First-principles data

When the reaction CHCC* → CCC* + H* on Ru(10-15) is calculated with harmonic transition-state theory on optB88-vdW//rev-vdW-DF2 (remark: the same calculation in rev-vdW-DF2 missed its lab check on barriers), the log10 of the forward rate constant in s⁻¹ (200 °C) is 0.8, the log10 of the forward rate constant in s⁻¹ (300 °C) is 3.0, the log10 of the forward rate constant in s⁻¹ (400 °C) is 4.5 and the log10 of the backward rate constant in s⁻¹ (300 °C, per site at unit coverages) is 5.2.